Simulation summary

tetragonal NiCu2Zn (P4/mmm), under uniaxial strain of +3% in the [001] direction, other dimensions fixed
functional: GGA-PBE
remark: doubtful
Fermi velocity averaged over the Fermi surface: 5.734 10⁵ m/s

8H-ZnS
functional: GGA-PBEsol
lowest optical-branch frequency at the BZ center (negative for an imaginary mode): 33.24 cm⁻¹
direction-averaged optical dielectric constant: 6.084
measured: ZnS (phase not stated): electronic permittivity 5.07 (300 K)